Computed values

Within r2SCAN meta-GGA, Y4CN (space group Imma, no. 74) is found to have a bare Drude plasma energy of 2.58 eV, a lowest plasmon frequency of 12.57 eV, a solar absorptance at zero transmittance of 61 %, a T_vis of a 10 nm film of 44 %, a width of the photon-energy range with hyperbolic dispersion of 0.00 eV and an average interband dielectric loss factor ε″ over the 800–2500 nm band of 14. Nb2WO6 (space group P42/mnm) was studied in r2SCAN+U, where its m_e* in the ab plane equals 0.99 m0 and its c-axis electron effective mass equals 1.3 m0.